First-principles data

* CuAlS1.786Se0.214 (I-42d), random alloy: r2SCAN meta-GGA mixing energy 3.3 meV per atom, regular-solution interaction parameter 0.069 eV per shared site, mass per unit volume 3.66 g/cm^3, deviation from Vegard's law, (V − V_Vegard)/V_Vegard 0.0 %
* La6As3PS2 (C2/m), (100) face, La2AsS termination above La2AsP: r²SCAN+rVV10 vacuum work function 2.76 eV